compound & symmetry & case & functional & remark & result \\
\hline
A7 Sb (0001) & - & d_slab = 14.7 Å & DFT (LDA) & - & density of states within about 0.2 eV of the Fermi energy 0.119 states/eV per atom \\
L12 NbCo3 & - & - & DFT (PBEsol) & - & density of states within about 0.2 eV of the Fermi energy 0.975 states/eV per atom; Fermi-surface average of vF 2.672 10⁵ m/s \\
rock-salt HfC & Fm-3m & - & DFT (LDA) & - & density of states within about 0.2 eV of the Fermi energy 0.147 states/eV per atom \\
rock-salt InSe & Fm-3m & (110) surface, 10.5 Å film & PW91 & - & density of states within about 0.2 eV of the Fermi energy 0.399 states/eV per atom \\
B2 TaW (110) & - & d_slab = 4.6 Å & DFT (LDA) & - & density of states within about 0.2 eV of the Fermi energy 1.324 states/eV per atom \\
PdRu3 & Pm-3m & - & DFT (PBE) & - & density of states within about 0.2 eV of the Fermi energy 1.168 states/eV per atom; Fermi-surface average of vF 5.164 10⁵ m/s \\
Fe3Ni2 (110) & I4/mmm, no. 139 & d_slab = 5.3 Å & DFT (PBEsol) & - & density of states within about 0.2 eV of the Fermi energy 1.012 states/eV per atom; spin polarization near EF -65.31 %; maximum site-projected spin moment 3.021 μB \\
NaTl & Fd-3m & (001) surface, 11.2 Å film & AM05 & doubtful & density of states within about 0.2 eV of the Fermi energy 0.424 states/eV per atom \\
Fe2GeSi & Pmn21 & - & DFT (PBEsol) & - & density of states within about 0.2 eV of the Fermi energy 0.813 states/eV per atom; spin polarization near EF -52.13 %; maximum site-projected spin moment 1.395 μB \\
MgMnN2 (110) & I-42d, no. 122 & d_slab = 8.0 Å & DFT (PBEsol) & doubtful & density of states within about 0.2 eV of the Fermi energy 0.694 states/eV per atom \\
ScIn3C3 & P-6m2 & (11-20) surface, 9.5 Å film & DFT (PBEsol) & - & density of states within about 0.2 eV of the Fermi energy 0.368 states/eV per atom \\
HfMo (010) & Cmmm, no. 65 & d_slab = 12.3 Å & DFT (PBE) & - & density of states within about 0.2 eV of the Fermi energy 1.017 states/eV per atom \\
tetragonal rutile VO2 (001) & - & d_slab = 4.2 Å & DFT (PBEsol) & - & density of states within about 0.2 eV of the Fermi energy 0.363 states/eV per atom; spin polarization near EF 97.72 %; maximum site-projected spin moment 0.577 μB \\
RuIrZnSn & P4mm & (110) surface, 6.6 Å film & DFT (PBE) & - & density of states within about 0.2 eV of the Fermi energy 0.953 states/eV per atom \\
HfTiN (010) & Cmmm, no. 65 & d_slab = 7.5 Å & DFT (PBEsol) & - & density of states within about 0.2 eV of the Fermi energy 0.950 states/eV per atom \\
BaCu2As2 (101) & I4/mmm, no. 139 & d_slab = 11.8 Å & optB88-vdW & - & density of states within about 0.2 eV of the Fermi energy 0.482 states/eV per atom \\